GeSi15 [Amm2], +1.5% biaxial strain in the (010) plane, other dimensions held by r2SCAN (remark: doubtful) → electron effective mass m* 0.27 m₀
NaCl-type NaBr, P = 4.5 GPa by GLLB-SC → electron effective mass m* 0.34 m₀
TiO2-B by LDA → electron effective mass m* 1.86 m₀ [experiment: TiO2 (anatase, I41/amd): electron mass = 1 m_e (approximate)]
Ge3Si7 [R3m], +1.6% biaxial strain in the (010) plane, other dimensions held by GFN1-xTB (tight binding) (remark: doubtful) → electron effective mass m* 0.36 m₀
PbSnSSe [Amm2], -3% [100] uniaxial strain, lateral dimensions fixed by r²SCAN+rVV10 → electron effective mass m* 0.20 m₀
PbZnTe2 [P-4m2] by LAK → electron effective mass m* 0.24 m₀
K2TaNbO6 [P4/mmm] by PBEsol (remark: doubtful) → electron effective mass m* 0.40 m₀
BaSr3F8 [Pm-3m] by GLLB-SC → electron effective mass m* 0.57 m₀
Pb6ZnTe7 [R-3m] by PBEsol (remark: doubtful: the gap is so narrow that the bands may be inverted) → electron effective mass m* 0.13 m₀
21R-SiC, [11-20]–[1-100] shear strain: +4.5% by GFN1-xTB (tight binding) → electron effective mass m* 0.57 m₀ [experiment: unstrained SiC (6H, P63mc): electron mass = 0.61 m_e]
kyawthuite (BiSbO4) [C2/c], [010]–[001] shear strain: +3.6% by PBEsol+D3(BJ) → electron effective mass m* 0.72 m₀
Cu3In2AlO6 [C2/m] by PBE → electron effective mass m* 0.52 m₀
ZrS2 [P6_3mc] by optB86b-vdW → electron effective mass m* 0.69 m₀
wurtzite BeO [P6_3mc] by r2SCAN → electron effective mass m* 0.57 m₀
In3GaTe4, 2D sheet by TPSS → electron effective mass m* 0.17 m₀
PbCaTiSnO6 [F-43m] by PBEsol → electron effective mass m* 0.73 m₀